Pd2LaMgGe2 (space group P-3m1, #164), (10-10) surface, d_slab = 11.2 Å / HSE06 hybrid DFT / theoretical band gap 0.00 eV
W4TaTi3 (space group Cmm2, #35), (100) surface, d_slab = 7.9 Å / HISS / theoretical band gap 0.00 eV
delta′-dititanium nitride, (101) surface, d_slab = 11.2 Å / r2SCAN+rVV10 / theoretical band gap 0.00 eV
GaAg3Au3 (space group P6_3/m, #176), (0001) surface, d_slab = 11.8 Å / HSE06 hybrid DFT / theoretical band gap 0.00 eV
AuMgBa2 (space group P4/mmm, #123), (110) surface, d_slab = 11.4 Å / r2SCAN meta-GGA / theoretical band gap 0.00 eV
ZnCa2O3 (space group Cmc2_1, #36) / HSE12s / theoretical band gap 4.37 eV
GaInBP3 (space group Cm, #8) / r2SCAN meta-GGA / theoretical band gap 0.75 eV
CuAu2 (space group I4/mmm, #139), (001) surface, d_slab = 17.2 Å / TASK / theoretical band gap 0.00 eV
Ga3Pd2Mg2, (001)-oriented film, slab thickness of about 12 Å, indexed in the ordered cell, Ga atoms nearest the surface replaced with In / HSE12s / theoretical band gap 0.00 eV
Hg2Mg2TeSe3 (space group Pm, #6) / HSE06 hybrid DFT / theoretical band gap 1.31 eV
PdRu4Ti5 (space group P4/mmm, #123), (110) surface, d_slab = 8.7 Å / HSE06 hybrid DFT / theoretical band gap 0.00 eV
IrMgSrO6 (space group P312, #149), (11-20) surface, d_slab = 5.2 Å / HSE06 hybrid DFT / theoretical band gap 0.00 eV
YIn6 (space group P4/nbm), (101) surface, 7.7 Å film / r2SCAN meta-GGA / theoretical band gap 0.00 eV
NbTa2AsP2 (space group Amm2, #38) / PBEsol+DMFT / theoretical band gap 0.00 eV
AlCo3Nb2 (space group P6_3/mmc, #194), (10-10) surface, d_slab = 4.2 Å / HSE06 hybrid DFT / theoretical band gap 0.00 eV
Al4GaAs2Sb3 (space group Cm, #8) / r2SCAN meta-GGA / theoretical band gap 0.62 eV
LaZr2Sn (space group Cmcm), (001) surface, 4.4 Å film / r2SCAN meta-GGA (remark: doubtful: so small a gap may close between the k-points) / theoretical band gap 0.02 eV
Pt2YMg4 (space group P4_2/mnm, #136) / HSE06 hybrid DFT / theoretical band gap 0.00 eV
Ag4Zr, (001)-oriented film, approx. thickness: 14 Å, orientation: {110} (parent cubic basis) / HSE12+SOC / theoretical band gap 0.00 eV
ScY5N6 (space group C2/m, #12) / HISS / theoretical band gap 1.61 eV
Mg4SiGeO8 (space group F-43m) / revTPSS / theoretical band gap 3.99 eV
Co4V2SiGe3 (space group Amm2) / HSE06 hybrid DFT (remark: doubtful: the cell isn't fully relaxed) / theoretical band gap 0.00 eV
Pt6AuCu5 (space group Immm), (001) surface, 11.6 Å film / HSE06 hybrid DFT / theoretical band gap 0.00 eV
Al6Cu2Ru (space group P-3m1, #164), (10-10) surface, d_slab = 10.5 Å / r2SCAN meta-GGA / theoretical band gap 0.00 eV
Mn3Cr2V4 (space group P-3m1, #164) / HSE06 hybrid DFT / theoretical band gap 0.00 eV
CuSc3Mg2 (space group P4/mmm, #123), (110) surface, d_slab = 6.9 Å / DFT-LDA / theoretical band gap 0.00 eV
Cr5V4 (space group I4/mmm, #139), (110) surface, d_slab = 12.2 Å / DFT-LDA / theoretical band gap 0.00 eV
Ni2Pd2TiHf2As4 (space group Pm, #6) / HSEsol / theoretical band gap 0.00 eV
Bi3SbO2S4 (space group Cm, #8) / r2SCAN meta-GGA / theoretical band gap 1.62 eV
BaRuIrAs2 (space group I-4m2), (100) surface, 6.1 Å film / HISS / theoretical band gap 0.00 eV
Ti6CSb2 (space group Fm-3m) / HISS / theoretical band gap 0.00 eV
AlAuTa2 (space group P4mm, #99) / DFT (PBEsol) / theoretical band gap 0.00 eV